{"formula": "monoclinic hafnium dioxide", "sg": "P2₁/c, no. 14", "case": "vanadium incorporated on the Hf sublattice, net spin 2 μB at charge -1 and 3 μB at charge -2", "xc": "DFT (r2SCAN)", "remark": "the host also self-traps holes; from an extrapolated curve; such barriers missed their lab check, and real ones can be far lower", "Marcus capture barrier (hole capture at charge -2) [eV]": 2.21}
{"formula": "monoclinic gallia", "case": "Te incorporated on the O sublattice (Te(O)), on the O site with 3 Ga neighbours at a mean 1.91 Å, net spin 1 μB at charge +1 and 0 μB at charge 0", "xc": "hybrid DFT (HSE06)", "remark": "one charge is never the lowest (negative U); the host also self-traps holes; such barriers missed their lab check, and real ones can be far lower", "Marcus capture barrier (hole capture at charge 0) [eV]": 0.29}
{"formula": "beta-Si3N4", "sg": "P63/m", "case": "Ge on Si's site next to a vacancy of N, on the N site with 3 Si neighbours at a mean 1.74 Å, net spin 0 μB at charge -1 and 1 μB at charge -2, in a metastable form at charge -1", "xc": "hybrid DFT (HSE06)", "remark": "such barriers missed their lab check, and real ones can be far lower", "Marcus capture barrier (electron capture at charge -1) [eV]": 0.00}
{"formula": "4H-SiC", "sg": "P63mc", "case": "Ti on Si's site next to a vacancy of C, on the hexagonal site of C and the quasi-cubic site of Si, net spin 0 μB at charge +2 and 1 μB at charge +1", "xc": "DFT (r2SCAN)", "remark": "such barriers missed their lab check, and real ones can be far lower", "Marcus capture barrier (electron capture at charge +2) [eV]": 1.79, "classical capture barrier from the configuration-coordinate curves (hole capture at charge +1) [eV]": 0.00, "Marcus capture barrier (hole capture at charge +1) [eV]": 0.00}
{"formula": "wurtzite gallium(III) nitride", "sg": "P6₃mc, no. 186", "case": "Rh incorporated on the Ga sublattice (Rh(Ga)), net spin 1 μB at charge +1 and 2 μB at charge 0", "xc": "DD-r²SCAN", "remark": "such barriers missed their lab check, and real ones can be far lower", "Marcus capture barrier (electron capture at charge +1) [eV]": 0.91, "Marcus capture barrier (hole capture at charge 0) [eV]": 0.38}
{"formula": "diamond cubic Si", "sg": "Fd-3m", "case": "interstitial Hf, net spin 2 μB at charge +2 and 3 μB at charge +1", "xc": "hybrid DFT (HSE06)", "remark": "the spin is unsure; such barriers missed their lab check, and real ones can be far lower", "Marcus capture barrier (electron capture at charge +2) [eV]": 1.68, "Marcus capture barrier (hole capture at charge +1) [eV]": 0.23}
{"formula": "InGaZnO4", "sg": "P2/m", "case": "Ga on Zn's site next to a vacancy of O, with its cations ordered, on the O site with 3 In + 1 Zn neighbours at a mean 2.12 Å, net spin 1 μB at charge +2 and 0 μB at charge +1, in a metastable form at charge +1", "xc": "DD-r²SCAN", "remark": "one charge is never the lowest (negative U); the pair isn't bound at some charges; one vibration describes it poorly; such barriers missed their lab check, and real ones can be far lower", "Marcus capture barrier (electron capture at charge +2) [eV]": 0.00, "classical capture barrier from the configuration-coordinate curves (hole capture at charge +1) [eV]": 0.45, "Marcus capture barrier (hole capture at charge +1) [eV]": 0.38}
{"formula": "w-aluminum nitride", "case": "Sn incorporated on the Al sublattice (Sn(Al)), net spin 0 μB at charge +1 and 1 μB at charge 0", "xc": "HISS", "remark": "one charge is never the lowest (negative U); such barriers missed their lab check, and real ones can be far lower", "Marcus capture barrier (electron capture at charge +1) [eV]": 0.00}
{"formula": "low quartz (silicon dioxide)", "case": "interstitial Pt atom (Ptᵢ), net spin 1 μB at charge +1 and 0 μB at charge 0", "xc": "HISS", "remark": "such barriers missed their lab check, and real ones can be far lower", "Marcus capture barrier (electron capture at charge +1) [eV]": 1.00, "classical capture barrier from the configuration-coordinate curves (hole capture at charge 0) [eV]": 2.31, "Marcus capture barrier (hole capture at charge 0) [eV]": 1.17}
{"formula": "zinc-blende SiGe", "sg": "F-43m", "case": "Mn on Si's site, an ordered alloy, net spin 3 μB at charge 0 and 4 μB at charge -1", "xc": "HISS", "remark": "may be a broken-symmetry spin state; the carrier changes its orbital on the way; such barriers missed their lab check, and real ones can be far lower", "Marcus capture barrier (electron capture at charge 0) [eV]": 1.29, "Marcus capture barrier (hole capture at charge -1) [eV]": 0.30}
{"formula": "diamond-cubic germanium", "sg": "Fd3̄m, no. 227", "case": "substitutional Ag (Ag(Ge)), net spin 1 μB at charge -2 and 0 μB at charge -3", "xc": "DFT (r2SCAN)", "remark": "one charge would lose its carrier to a band; the carrier changes its orbital on the way; such barriers missed their lab check, and real ones can be far lower", "Marcus capture barrier (electron capture at charge -2) [eV]": 0.28, "Marcus capture barrier (hole capture at charge -3) [eV]": 1.52}
{"formula": "C (carbon)", "sg": "Fd3̄m, no. 227", "case": "substitutional Cu (Cu(C)), net spin 2 μB at charge +1 and 3 μB at charge 0", "xc": "DFT (r2SCAN)", "remark": "the spin is unsure; the carrier changes its orbital on the way; such barriers missed their lab check, and real ones can be far lower", "Marcus capture barrier (hole capture at charge 0) [eV]": 0.29}
{"formula": "wurtzite zinc(II) oxide", "sg": "P6₃mc, no. 186", "case": "N incorporated on the O sublattice (N(O)), net spin 2 μB at charge +1 and 1 μB at charge 0", "xc": "DD-r²SCAN", "remark": "one charge is never the lowest (negative U); such barriers missed their lab check, and real ones can be far lower", "Marcus capture barrier (electron capture at charge +1) [eV]": 0.82, "Marcus capture barrier (hole capture at charge 0) [eV]": 0.00}
{"formula": "zinc-blende gallium(III) arsenide", "case": "Ru incorporated on the Ga sublattice (Ru(Ga)), net spin 0 μB at charge +1 and 1 μB at charge 0", "xc": "HISS", "remark": "such barriers missed their lab check, and real ones can be far lower", "Marcus capture barrier (electron capture at charge +1) [eV]": 1.06, "classical capture barrier from the configuration-coordinate curves (hole capture at charge 0) [eV]": 0.29, "Marcus capture barrier (hole capture at charge 0) [eV]": 0.23}
{"formula": "MgO (magnesia)", "sg": "Fm3̄m, no. 225", "case": "P incorporated on the O sublattice (P(O)), net spin 0 μB at charge +3 and 1 μB at charge +2", "xc": "HISS", "remark": "it has rearranged away from the named sites; a lower electronic state was found; one charge is never the lowest (negative U); the carrier changes its orbital on the way; one vibration describes it poorly; such barriers missed their lab check, and real ones can be far lower", "Marcus capture barrier (electron capture at charge +3) [eV]": 0.15, "classical capture barrier from the configuration-coordinate curves (hole capture at charge +2) [eV]": 0.02, "Marcus capture barrier (hole capture at charge +2) [eV]": 0.00}
{"formula": "Si₂N₂O (disilicon dinitride oxide)", "sg": "Cmc2₁, no. 36", "case": "Zn incorporated on the Si sublattice (Zn(Si)), net spin 1 μB at charge -1 and 0 μB at charge -2", "xc": "hybrid DFT (HSE06)", "remark": "the carrier changes its orbital on the way; such barriers missed their lab check, and real ones can be far lower", "Marcus capture barrier (hole capture at charge -2) [eV]": 0.30}
{"formula": "hexagonal La2O3", "sg": "P-3m1", "case": "vacancy of O, on the O site with 4 La neighbours at a mean 2.39 Å, net spin 0 μB at charge +2 and 1 μB at charge +1, in a metastable form at charge +1", "xc": "DD-r²SCAN", "remark": "such barriers missed their lab check, and real ones can be far lower", "Marcus capture barrier (electron capture at charge +2) [eV]": 0.12}